Computed values

dissociative electron capture by gaseous InF2I to give InF2 + I⁻ by r2SCAN-D4//ωB97X-D3(BJ) (remark: not checked against measurements) => thermochemical threshold E_th(0 K) -0.47 eV
dipolar dissociation (DD) channel e⁻ + CuCl(OH) → Cl⁻ + [Cu(OH)]⁺ + e⁻ (gas phase) by CCSD(T)//ωB97X-D3(BJ) (remark: not checked against measurements) => thermochemical threshold E_th(0 K) 8.84 eV